| Formula | Space group | System | Theory | ΔEf [eV] |
|---|---|---|---|---|
| GeSi₄C | P3m1, #156 | neutral Cᵢ, 24-atom cell, from the pure elements | r2SCAN meta-GGA | 2.58 |